Crystal, Symmetry, Case, Theory, Remark, Surface formation energy [J m-2]
Ni3Sn2Sb2, C2/m, "(001) slab, 10.1 Å thin film", DFT-LDA, -, 0.92
Ca3Au, Pnma, "(010) surface, 9.7 Å film", DFT-LDA, doubtful: it includes the strain energy of another functional's geometry, 0.58